compound  space group  system  method  E_vac − E_VBM [eV]
tetragonal thorium oxysulfide(100) slab  P4/nmm, tetragonal  7.9 Å film  TPSS  4.99
trigonal ordered Hg0.5Zn0.5S(11-20) slab  P3m1, trigonal  6.0 Å film  rev-vdW-DF2  6.15